First-principles data

r2SCAN meta-GGA run on D022 VAl3 (I4/mmm), La substituting for V, 1 in 9 finished: density of states within about 0.4 eV of the Fermi level = 0.304 states/eV per atom
BLYP run on Ba2TiRuO6 (I4/mmm, #139), neutral point defect V_O, cell size N_atoms = 30 finished: density of states within about 0.4 eV of the Fermi level = 0.344 states/eV per atom, spin polarisation near the Fermi level = -52.48 %, net spin moment of the cell = 5.999 μB, largest spin moment on one atom = 1.973 μB
optB88-vdW run on TaPd2 (Immm, #71) finished: density of states within about 0.4 eV of the Fermi level = 0.590 states/eV per atom
HSE06 hybrid DFT run on Ru7Ni3 (P-6m2, #187), point defect Co_Ru (site 2 of 4), doped with 14.3% cobalt (remark: doubtful: the cell isn't fully relaxed) finished: density of states within about 0.4 eV of the Fermi level = 0.578 states/eV per atom, spin polarisation near the Fermi level = -13.25 %, net spin moment of the cell = 6.382 μB, largest spin moment on one atom = 2.225 μB
HSEsol run on Ba4RhO6 (I4/mmm, #139), neutral point defect V_O (next to 2 Rh), cell size N_atoms = 33 (remark: doubtful: the result may owe much to the strain of another method's geometry) finished: density of states within about 0.4 eV of the Fermi level = 0.214 states/eV per atom
OFR2 run on TaWSSe3 (P-6m2, #187), neutral point defect V_Se (site 3 of 3), cell size N_atoms = 36 finished: density of states within about 0.4 eV of the Fermi level = 0.432 states/eV per atom
MS0 run on In5AlN2As4 (P3m1, #156) finished: density of states within about 0.4 eV of the Fermi level = 0.081 states/eV per atom
r2SCAN meta-GGA run on In2CuGa (P4/mmm) finished: density of states within about 0.4 eV of the Fermi level = 0.390 states/eV per atom
DFT (PBEsol) run on VTi3C3N (R3m, #160), point defect As_N, 1-in-4 replacement finished: density of states within about 0.4 eV of the Fermi level = 0.337 states/eV per atom
vdW-DF2 run on SrNiCuZn (R3m, #160), point defect Al_Zn, 1-in-8 replacement finished: density of states within about 0.4 eV of the Fermi level = 0.489 states/eV per atom
SOGGA run on SrPt4ZnSb (P-1, #2), neutral point defect V_Pt (site 2 of 4), cell size N_atoms = 42 finished: density of states within about 0.4 eV of the Fermi level = 0.371 states/eV per atom
DFT (PBEsol) run on CoPtNi3Al3 (P4mm, #99), neutral point defect V_Co, cell size N_atoms = 32 finished: density of states within about 0.4 eV of the Fermi level = 0.741 states/eV per atom